Simulation summary

optB88-vdW predicts that Hf2Ru2SiGe [P-6m2] (superlattice with a 2 + 2 repeat) has an enthalpy of formation of -0.55 eV atom⁻¹.